DFT results

rev-vdW-DF2//r2SCAN+rVV10 gives the reaction N2H4(g) → NH2* + NH2* (dissociative adsorption; NH2 goes to the Ga rest atom and NH2 to the Ga adatom) at an adatom and the nearest rest atom (bare Ga and bare Ga) on clean GaN(0001)-2×2 with Ga adatoms (1.05 nm² cell) (remark: r2SCAN+rVV10 missed its lab check on barriers) an activation barrier relative to the adsorbed state of 1.09 eV, a transition-state energy relative to the separated reactants of -0.54 eV and an activation energy of the reverse reaction of 2.93 eV. DFT-r2SCAN predicts that InAs (space group F-43m) doped with 5.6×10²⁰ cm⁻³ Si occupying 3.12% of the In sublattice (periodically arranged neutral impurities, cell dimensions from r2SCAN+rVV10 for the undoped crystal, no spin-orbit interaction) (remark: not checked against measurements) has an EF − EC (rigid-band approximation, undoped host at the same electron concentration) of 1.313 eV and a N(EF) of the undoped host with rigid bands filled to the same electron concentration of 3.1e+21 per eV per cm³. r2SCAN+rVV10 predicts that the etch step *RuO2 + *Cl → RuO2Cl(g) (the Ru is an adatom, and takes Cl from the terrace) on Ru(0001) with a terrace Cl density of 4.0 per nm² (surface unit cell of 1.01 nm²) has a r(Ru-Cl) at the TS, bond formed of 2.33 Å, a Ru-Cl distance at the transition state, a bond that the reaction breaks, shorter of two of 3.29 Å, a r‡(Ru-Cl), longer of two cleaved bonds of 3.79 Å and a lower-bound estimate of the imaginary harmonic frequency at the transition state of 65 cm^-1. PBEsol at r2SCAN's lattice gives C substituting for O (C(O)) in β-Ga₂O₃ [C2/m] (charge +4, at a 4-fold site of Ga and a 3-fold site of O, C1 symmetry, local vibrational mode: the 3rd highest of 3 found about its light atoms, mostly of atoms other than the defect's C) (remark: its lab check passed, but had no case like this; further local modes may be missing) a harmonic vibrational frequency (80-site supercell, single k-point) of 1052 cm^-1.